Simulation summary

According to DFT-r2SCAN, a (1 1 0)-oriented HfMoN6Ti4 surface (C2/m) (film 8.6 angstroms in thickness) has a vacuum work function of 3.00 eV.